| Crystal | Functional | Electronic permittivity | expt. |
|---|---|---|---|
| spinel In2CdS4 | r2SCANh | 6.04 | electronic permittivity = 6.5 |